DFT results

Compound, Space group, Functional, me* [mₑ]
tetragonal KSrSb, "P4/nmm, #129", rVV10, 0.21